{"compound": "orthorhombic Ca2MgPt2 intermetallic", "space_group": "No. 71", "method": "RPBE", "remark": "not checked against measurements", "electron-phonon coupling constant λ": 0.202, "transport electron-phonon coupling constant λ_tr (along a)": 0.197, "transport electron-phonon coupling constant λ_tr (along b)": 0.206, "transport electron-phonon coupling constant λ_tr (along c)": 0.184, "logarithmic average phonon energy ω_log [meV]": 12.2}